formula	symmetry	functional	shear modulus [GPa]	Young's modulus [GPa]
Cu$_{2}$MgTe$_{2}$ (copper magnesium telluride)	No. 164	r²SCAN+rVV10	24	65
CaGeTe$_{2}$	No. 31	r²SCAN+rVV10	24	61
MgW$_{2}$O$_{6}$ (magnesium tungsten oxide)	No. 14	DFT-PBEsol	94	242
Nd2CuSbSe5	Pnma	r²SCAN+rVV10	25	67